Simulation summary

formula & case & method & remark & result \\
\hline
a free-standing (001) film of 3 cation layers cut from tetragonal (P42/nmc) HfO2 & indexed on a 3.6 × 3.6 × 5.2 Å cell, bare, held to its symmetry & LDA on r²SCAN+rVV10 geometries & not checked against measurements; keeps its phase only while its symmetry is held & surface energy σ (mean of both faces) 1.7 J/m²; ΔE$_{tot}$ w.r.t. the bulk P21/c phase 1009.4 meV per cation; absolute electrostatic potential energy difference between the vacuum regions on either side of the slab 0.00 eV \\
isolated slab with 6 metal-atom layers built from bulk ferroelectric Pca21 Hf$_{0.5}$Zr$_{0.5}$O$_2$ in the (100) orientation & polar c axis, alternating Hf and Zr planes, 1×2 supercell, clean surfaces & LDA on r²SCAN+rVV10 geometries & not checked against measurements & surface energy σ (mean of both faces) 1.8 J/m²; ΔE$_{tot}$ w.r.t. the bulk P21/c phase 526.6 meV per cation; bulk energy of the parent phase with respect to monoclinic P21/c bulk 43.3 meV per cation; vacuum level of the positively polarized surface relative to the negatively polarized surface -0.17 eV \\
freestanding (110)-oriented tetragonal ZrO$_2$ (P42/nmc) thin film with a thickness of 7 cation layers & indices in the a, b, c = 3.6, 3.6, 5.2 Å setting, adsorbate-free & HSE06 on r²SCAN+rVV10 geometries & not checked against measurements; it may have no barrier to the lower form; only metastable & surface energy σ (mean of both faces) 1.7 J/m²; ΔE$_{tot}$ w.r.t. the bulk P21/c phase 504.1 meV per cation; absolute electrostatic potential energy difference between the vacuum regions on either side of the slab 0.01 eV \\